Simulation summary

An O atom (of a hydroxyl; neighbours In at 2.06 Å (which has 4 O), In at 2.30 Å (5 O); H at 0.968 Å; 0.97 Å from the defect) at interstitial H (charge +1; as a hydroxyl; nearest metals In at 2.6 Å, In at 2.6 Å, Zn at 3.7 Å, Zn at 3.7 Å and Zn at 3.8 Å) in amorphous InGaZnO4 of low density (4.75 g/cm³) (1 eV broadening, energy scale calibrated to ZnO's measured peak) was studied in LAK with a full core hole on r2SCAN geometries (remark: such values missed their lab check; a learned potential made the glass), where its O K-edge absorption onset at a cross section of 0.25 Mb equals 532.19 eV, its centroid energy of the O K-edge absorption spectrum between 528 and 548 eV equals 539.12 eV, its energy position of peak 1 of 3 in the O K-edge X-ray absorption near-edge structure equals 534.9 eV, its photon energy of O K-edge absorption peak 2 of 3 equals 539.7 eV and its O K-edge XANES peak position (peak 3 of 3) equals 547.0 eV.